First-principles data

Formula & Symmetry & Case & Method & Remark & Calculated band gap [eV] & experiment \\
\hline
(0001)-oriented AuAg$_2$ surface & P$\bar{3}$m1, no. 164 & 21.7-Å-thick slab & r2SCAN meta-GGA & - & 0.00 & - \\
ZrBeSi & P6$_3$/mmc, no. 194 & - & DFT (PBE) & - & 0.00 & - \\
(1 1 0)-oriented B2 MgAu surface & Pm$\bar{3}$m, no. 221 & 18.7-Å-thick slab & DFT (PBEsol) & - & 0.00 & - \\
alpha-quartz silicon dioxide & - & - & HSE06@PBE & - & 7.69 & band gap = 8.9 eV (α-quartz) \\
(1 0 0)-oriented Cs$_2$TiBrICl$_4$ surface & I4mm, no. 107 & 11.1-Å-thick slab & B3LYP & - & 2.79 & - \\
Hf$_2$Sn$_2$S$_5$O$_3$ & Cm, no. 8 & - & DFT (PBE) & - & 0.31 & - \\
InAl3As4 & I-42m & - & r2SCAN meta-GGA & - & 1.88 & - \\
Ca3MgOF6 & Pmn21 & - & DFT-LDA & - & 4.67 & - \\
InAl4Sb5 & R3m & (11-20) surface, 4.5 Å film & DFT (PBE) & - & 1.38 & - \\
(1 0 0)-oriented Pb$_2$SnSe$_2$Te surface & Imm2, no. 44 & 6.5-Å-thick slab & HSE06 hybrid DFT & doubtful: the step to a band edge, which was taken from another method's bands, may not hold here & 0.21 & - \\
zinc metasilicate (ZnSiO$_3$) & C2/m, no. 12 & - & WC & - & 2.93 & - \\
SnGeSi & Cm & - & r2SCAN meta-GGA & - & 0.34 & - \\
Sn$_3$CSi$_{12}$ & I$\bar{4}$m2, no. 119 & - & DFT-LDA & - & 0.00 & - \\
(0 0 1)-oriented MnP-type zirconium monotelluride surface & - & 7.0-Å-thick slab & DFT (PBE) & - & 0.00 & - \\
Sn3Si3N8 & Pm & - & HSE06@PBE & - & 2.83 & - \\
CoNiPd2 & Pmm2 & - & DFT (PBE) & - & 0.00 & - \\
(0 0 1)-oriented epsilon-dititanium nitride surface & P4$_2$/mnm, no. 136 & 7.6-Å-thick slab & RPBE & - & 0.00 & - \\
(11$\bar{2}$0)-oriented CuPt-ordered GaAlAs$_2$ surface & R3m, no. 160 & 6.0-Å-thick slab & DFT-LDA & - & 0.25 & - \\
Co$_3$Ag & Pm$\bar{3}$m, no. 221 & - & RPBE & - & 0.00 & - \\
rock-salt ScN & Fm-3m & (110) surface, 11.1 Å film & RPBE & - & 0.00 & bulk ScN (Fm-3m): band gap = 0.9 eV \\
(11$\bar{2}$0)-oriented YScAlN$_3$ surface & P3m1, no. 156 & 8.0-Å-thick slab & HSE06 hybrid DFT & - & 1.71 & - \\
PbSn$_4$Se$_5$ & I4/mmm, no. 139 & - & DFT (PBEsol) & doubtful: the gap is so narrow that the bands may be crossed or inverted & 0.02 & - \\
(10$\bar{1}$0)-oriented InGaO$_3$ II surface & - & 11.4-Å-thick slab & DFT (PBEsol) & - & 0.87 & bulk InGaO3 (β-Ga2O3 type, C2/m): band gap = 3.3 eV (approximate) \\
(1 1 1)-oriented L12 PdAu$_3$ surface & Pm$\bar{3}$m, no. 221 & 7.1-Å-thick slab & vdW-DF2 & - & 0.00 & - \\